Simulation summary

According to r²SCAN+rVV10, MgSnI4 in P2/c has a volume per atom of 37.8 Å³ per atom.
At the r²SCAN+rVV10 level, Al2Tl2Sr in I4/mmm shows a volume per atom of 26.1 Å³ per atom.